Computed values

- A-type La2O3, carbon at the oxygen position, total spin moment of 1 μB in the -1 charge state and 0 μB in the -2 charge state: DD-r2SCAN (remark: the host also self-traps holes; such values missed their lab check) vertical emission energy for radiative hole capture at charge state -2 3.50 eV, vertical photoionization energy for hole emission from charge state -1 4.97 eV
- N2* → 2 N* on Al/Ru-terminated RuAl(110): rev-vdW-DF2 transition-state N–N bond length for the bond being broken 1.74 Å, abs(ν_imag) at the TS, rigid slab 520 cm⁻¹, net atomic Bader charges summed over the adsorbate in the transition state -1.95 e, change in forward activation energy on including zero-point energy -0.08 eV
- unpassivated (110) face of rutile-structured SnO2, ordered monolayer of the phosphonic acid C7H9O3P (R-PO(OH)2 → RPO3H* + H*, R = benzyl, H* on a surface anion): optB88-vdW on rev-vdW-DF2 geometries (remark: this kind of calculation missed its lab check; sensitive to the slab's thickness; at one density or more, not every molecule is bonded to the surface; at one density or more, a proton has passed between the heads, so the equation gives their average form; at one density or more, protons moved, so the layer isn't quite the equation's product) grafting density giving the lowest per-molecule energy (of 2.33, 3.11 and 4.66) 2.33 molecules/nm²
- the reaction SiH3Cl* → SiH3* + Cl* on Si-terminated tetragonal WSi2(112) precovered with 12.9 O per nm², 1.24 nm² cell: rev-vdW-DF2 (remark: not checked against measurements; the surface itself rearranges; it may split as it lands; may include a further rebuilding of the surface) reaction energy E_rxn, non-interacting separate adsorbates -0.39 eV
- ZrAl3 in I4/mmm, D023 structure, in tension along [001], other stresses relaxed: DFT-r2SCAN (remark: this method missed its lab check; in r2SCAN an instability sets in before the peak) ideal tensile strength (first maximum of the true stress) 21.3 GPa, σ_ideal/E 0.102
- amorphous GaZnO_x (Ga/Zn = 2/1), Ga atom (bonded to 4 O at 1.82 to 1.87 Å), defect-free quenched configuration #6: DFT-r2SCAN (remark: such values missed their lab check; a learned potential made the glass) nuclear quadrupole coupling constant C_Q of ⁷¹Ga 19.6 MHz, EFG asymmetry parameter η 0.68
- zinc-blende GaSb, hydrogen interstitial defect neighboring a missing gallium atom, most stable configuration of each charge state: DFT-r2SCAN (remark: not checked against measurements) relaxation volume in charge state -2 with the Fermi level at the valence band maximum -12.0 Å3, relaxation volume in charge state -2 with the Fermi level at the conduction band minimum -57.2 Å3, dE_f/dε_∥ ((001) biaxial strain, tension positive, charge state -2, E_F = E_VBM) 46 meV/%, dE_f/dε for uniaxial stress ∥ [110] (ε > 0 in tension, q = -2, E_F = E_VBM, min. over orientations) 17 meV/%, upper limit over orientations of the formation energy vs. tensile strain slope, uniaxial stress along [110], charge -2, Fermi energy at the valence band edge 27 meV/%
- hydroxylated α-cristobalite SiO2(101) (4.9 OH/nm², single silanols), etch step (*O)SiF(CH3)2 + HCl(g) → *OH + SiClF(CH3)2(g) (HCl breaking the last Si-O back bond), in-plane cell area of 1.63 nm²: r2SCAN+rVV10 zero-point vibrational energy (ZPVE) correction to the barrier height from the adsorbed state 0.07 eV, ZPE correction to the transition-state energy relative to the separated reactants 0.12 eV, ΔZPE for reactant adsorption 0.04 eV, zero-point vibrational energy (ZPVE) correction to the reaction energy, with reactants and products at infinite separation 0.09 eV
- amorphous Hf2Si2O5N2, reaction Si-N + HBr → Si-Br + H-N of one molecule with one Si-N bond, at the bond with the lowest transition state found: PBE0-D3(BJ) on r2SCAN+rVV10 geometries (remark: barely checked against measurements; a learned potential made the glass; probably about 0.2 eV too low, to judge by coupled cluster on molecules; the search is unsure in glasses with a metal; the molecule may have easier ways to react; the attacked bond doesn't fully break; a higher saddle may lie on the way; includes the molecule's move from another atom, where it may react more easily) E_act with respect to the molecule's most favorable state next to the bond 0.40 eV
- H/Ge(110) at a coverage of one H on every top-layer Ge atom, etch step Cl2(g) → Cl (on a further Ge) + Cl (on the site's own Ge and its neighbour Ge), with the surface's Ge-Ge and Ge-Ge (the named bond) parted (the first reaction of Cl2 near the Ge-Ge chain bond of (*Ge)(*GeH)2GeCl), in-plane cell area of 1.36 nm²: transition-state theory on rev-vdW-DF2//r2SCAN+rVV10 (remark: r2SCAN+rVV10 missed its lab check on barriers; another bond may react more easily) log10(r/s⁻¹) for barrier crossing per vacant site from the gas at 1 Torr and 25 °C -0.6, log10(r/s⁻¹) for barrier crossing per vacant site from the gas at 1 Torr and 250 °C 0.9, log10(r/s⁻¹) for barrier crossing per vacant site from the gas at 1 Torr and 600 °C 1.8, log10 k (k in s⁻¹, reaction from the adsorbed state, 25 °C) 4.8, log10 k (k in s⁻¹, reaction from the adsorbed state, 250 °C) 8.1, log10 k (k in s⁻¹, reaction from the adsorbed state, 600 °C) 9.8
- C in Fd-3m, O on C's site at the Frank partial of interstitial type, Burgers vector 1/3⟨111⟩, line along ⟨110⟩, fault plane (111), core structure: 5/7 ring, with every atom fourfold, one defect per 10.1 Å of line: HSE06 on r2SCAN geometries (remark: the same calculation in r2SCAN missed its lab check in Si) segregation energy to the dislocation with E_F at VBM + 0.15 eV, sign chosen so that positive means attraction 4.00 eV, segregation energy to the dislocation with E_F at VBM + 4.24 eV, sign chosen so that positive means attraction 5.59 eV
- gaseous NbCl5(NCMe), name: (acetonitrile)pentachloroniobium: ωB97M-V//ωB97X-D3(BJ) (remark: not checked against measurements) vertical ionization energy 10.30 eV, adiabatic ionization energy 9.33 eV, vertical electron affinity 2.48 eV, VDE of the anion (dissociated into weakly bound fragments) 4.01 eV
- OH-terminated Si(111) (one OH per surface Si atom), surface Si atom (bonded to 3 Si, and to C of the adsorbate; 1.6 Å below the adsorbate-free surface's top heavy atom) beside reacted InMe3 (split into C2H7InO (with OH from the slab, with no bond to the surface) and CH3 (on Si)), θ = 0.87 nm⁻²: r2SCAN+rVV10 (remark: an idealized termination; other products may be lower) Si–Si bond length 2.35 Å, surface–adsorbate Si–C bond length 1.90 Å
- amorphous InGaZnO_x (In/Ga/Zn molar ratio 2/1/1), O atom (neighbours Ga at 1.85 Å (which has 3 O), Zn at 1.93 Å (5 O), In at 2.07 Å (5 O); 2.33 Å from the defect) at an O vacancy (charge 0; the missing O was bonded to 1 In and 2 Ga; nearest metals Ga at 1.1 Å, Ga at 1.7 Å, In at 2.6 Å, In at 3.0 Å and Zn at 3.3 Å): r2SCAN with a full core hole (remark: such values missed their lab check; a learned potential made the glass) change in oxygen K-edge X-ray absorption onset energy from that of the same atom without the defect -1.05 eV, O K-edge absorption centroid shift relative to the same atom without the defect 0.53 eV
- non-crystalline Ga2O3, Ga atom (bonded to 5 O; 3.22 Å from the defect) at interstitial H (charge -1; as a hydroxyl; nearest metals Ga at 2.5 Å, Ga at 2.5 Å, Ga at 2.7 Å, Ga at 3.2 Å and Ga at 3.2 Å): DFT-r2SCAN (remark: not checked against measurements; a learned potential made the glass; metals trap two of the electrons; without the cell's charged background, about 0.2 eV higher per unit of positive charge; with the core hole its sign may differ) initial-state Ga 1s binding energy relative to the average for gallium in the defect-free film -0.24 eV, initial-state Ga 1s core-level binding energy shift relative to the same atom in the defect-free structure 0.04 eV
- dangling bond on twofold Si-coordinated N with F added near the Si3N4/Si(001) interface, a-Si3N4 side of interface 2, d = 1.4 Å: DFT-r2SCAN (remark: one site in one model; the site was built around H, so may be tight; a lower structure may be missing; not checked against measurements) energy gained by binding F, relative to interstitial F 4.5 Å into a-Si3N4, for E_F at the Si valence-band edge -1.11 eV, fluorine binding energy relative to the interstitial 4.5 Å inside amorphous Si3N4, with the Fermi level at the middle of the Si band gap (positive if bound) -1.87 eV, E_bind(F) referenced to F interstitial 4.5 Å deep in a-Si3N4, E_F = E_C of Si, positive for binding -2.63 eV
- H interstitial near the interface of pseudomorphic Al0.25Ga0.75As with GaAs(001), distance from interface 1 5.7 Å into GaAs, charge +1 structure bonded to 1 As + 1 Ga, charge -1 structure bonded to 1 Ga: HISS (remark: one site in one model; shallow levels aren't counted; its depth differs with its charge) thermodynamically stable charge state for E_F at the GaAs valence band maximum 1 e, stable charge state for the Fermi level at the GaAs conduction band minimum -1 e
- B replacing Si near the interface of Si4O5N2 on Si(001), Si side of interface 1, d = 7.7 Å: HISS (remark: one site in one model; shallow levels aren't counted) Fermi-level-independent charge state within the band gap of Si -1 e
- TiB2 in P6/mmm, Nb migration by the vacancy mechanism, on Ti's site, paired with a vacancy of Ti, rich limits set by the pure elements or spontaneous vacancies, ignoring other compounds: RPBE on r2SCAN geometries (remark: the same calculation in r2SCAN missed its lab check; may not be converged with the cell's size; diffusion in real samples may be far faster) diffusion activation energy at the equilibrium vacancy concentration under Ti-rich conditions 11.73 eV, diffusion activation energy at the equilibrium vacancy concentration under B-rich conditions 8.62 eV
- gas-phase oxidative addition Ir(hfac)(CO)2 + CH3OH → IrH(CH3O)(hfac)(CO)2, hfac = 1,1,1,5,5,5-hexafluoropentane-2,4-dionate, hfac: hexafluoroacetylacetonate: ωB97X-D3(BJ) reaction entropy ΔS_r (298 K, 1 bar) -171.2 J/(mol K), ZPE contribution to the enthalpy of reaction 0.3 kJ mol⁻¹
- β-Si3N4(0001) surface terminated with 6.0 NH2 and 6.0 NH per nm², band of the bend of NH bonded to Mo and Si (mixed with the Mo-N stretch of N bonded to C and Mo; one mode per cell) at the reacting site after the step N-H* + Mo(NtBu)2(NMe2)2 → N-Mo(NtBu)2(NMe2)* + HNMe2, simulation cell of 1.5 nm²: DFT-PBEsol (remark: such values missed their lab check in r2SCAN+rVV10; the product may have lower forms) harmonic wavenumber 1105 cm⁻¹
- the reaction Ir(hfac)(CO)2* → Ir(CO)2* + hfac* on Ir(211) precovered with 7.7 O per nm², 1.82 nm² cell, hfac: hexafluoroacetylacetonate: harmonic transition-state theory on rev-vdW-DF2 (remark: this method missed its lab check on clean surfaces' barriers; may be too fast, as any rise to the separated fragments isn't counted) log10 of the forward rate constant in s⁻¹ at 200 °C 3.3, log10 of the forward rate constant in s⁻¹ at 300 °C 5.1, log10 of the forward rate constant in s⁻¹ at 400 °C 6.4, log10 of the probability of reaction per impinging gas molecule at 300 °C, provided the layer does not block it -1.9
- amorphous GaZnO_x (Ga/Zn = 1/2), O atom (bonded to 1 Ga and 2 Zn; 3.36 Å from the defect) at an O vacancy with one H 3.9 Å away (charge -1; as H on metal; the missing O was bonded to 4 Zn; the metals nearest to the vacant site are Zn at 1.6 Å, Zn at 1.8 Å, Zn at 1.9 Å, Zn at 2.1 Å and Zn at 2.9 Å): DFT-r2SCAN (remark: not checked against measurements; a learned potential made the glass; it may ionize in a larger cell; metals trap two of the electrons, and in HSE06 such forms are almost never as stable as charge +1; without the cell's charged background, about 0.2 eV higher per unit of positive charge; with the core hole its sign may differ) initial-state O 1s binding energy relative to the average for oxygen in the defect-free film -0.29 eV, initial-state O 1s core-level binding energy shift relative to the same atom in the defect-free structure 0.20 eV
- surface reaction (CH3)2NNH2_ads → N(CH3)2_ads + NH2_ads on Rh(111) with a Cl precoverage of 6.0 × 10¹⁴ atoms/cm², A = 1.01 nm²: optB88-vdW//rev-vdW-DF2 (remark: the same calculation in rev-vdW-DF2 missed its lab check on clean surfaces' barriers; the layer rearranges into a higher form than its reference, and a lower one may exist; any barrier to entering the layer is left out) transition-state energy relative to the gas-phase reactant -0.95 eV